compound & symmetry & functional & remark & B/G ratio & vl [km s⁻¹] & transverse acoustic velocity [km s⁻¹] & average sound velocity [km s⁻¹] & ΘD [K] & theoretical minimum κL [W/m·K] \\
\hline
IrMg4RhSn2 & P-6m2, #187 & r2SCAN & metallic, and in good metals electrons carry most of the heat & 2.08 & 4.82 & 2.61 & 2.91 & 323 & 0.78 \\
Sr3Ca13 & Amm2 & r2SCAN & metallic, and in good metals electrons carry most of the heat & 1.94 & 3.93 & 2.17 & 2.42 & 202 & 0.36 \\
Pd5Zn4Al & P4/mmm & r2SCAN & metallic, and in good metals electrons carry most of the heat & 3.14 & 4.85 & 2.29 & 2.58 & 319 & 0.90 \\
Cl5P4S5Ta & P-1, #2 & r2SCAN+rVV10 & - & 2.19 & 2.69 & 1.43 & 1.60 & 163 & 0.36 \\
CaNi3O14P4 & P21/c, #14 & r2SCAN+U & - & 1.85 & 7.00 & 3.92 & 4.37 & 585 & 1.7 \\
ordered CaMg0.25Zn0.75 & R-3m, #166 & r2SCAN & metallic, and in good metals electrons carry most of the heat & 1.63 & 4.45 & 2.59 & 2.87 & 289 & 0.61 \\
BaHf4Te8 & R-3m, #166 & r2SCAN+rVV10 & metallic, and in good metals electrons carry most of the heat & 1.55 & 2.82 & 1.66 & 1.84 & 167 & 0.32 \\
Ba2ZnSi3 & Fmmm & r2SCAN & metallic, and in good metals electrons carry most of the heat & 1.29 & 5.04 & 3.11 & 3.43 & 345 & 0.72 \\
CoH6MgNa & F-43m, #216 & r2SCAN & - & 1.44 & 6.50 & 3.90 & 4.32 & 647 & 2.0 \\
Mg6Ni16Si7 & Fm-3m & r2SCAN & metallic, and in good metals electrons carry most of the heat & 1.95 & 6.79 & 3.75 & 4.18 & 541 & 1.5 \\
RuSe4W2 & P-1, #2 & r2SCAN & - & 1.52 & 3.32 & 1.97 & 2.18 & 232 & 0.52 \\
GeSe5Y5 & C2/m, #12 & r2SCAN+rVV10 & metallic, and in good metals electrons carry most of the heat & 1.52 & 4.88 & 2.89 & 3.20 & 322 & 0.68 \\
AlBiS2 & P2/c, #13 & r2SCAN & metallic, and in good metals electrons carry most of the heat & 2.94 & 4.45 & 2.15 & 2.42 & 257 & 0.62 \\
HfGe2O6 & C2/c & r2SCAN & - & 1.83 & 5.31 & 2.99 & 3.33 & 411 & 1.1 \\
Ba3Bi4O & P21/c, #14 & r2SCAN+rVV10 & - & 2.58 & 2.46 & 1.24 & 1.39 & 126 & 0.25 \\
AlLaOY2 & P4/mmm, #123 & r2SCAN & metallic, and in good metals electrons carry most of the heat & 1.76 & 5.17 & 2.94 & 3.27 & 344 & 0.77 \\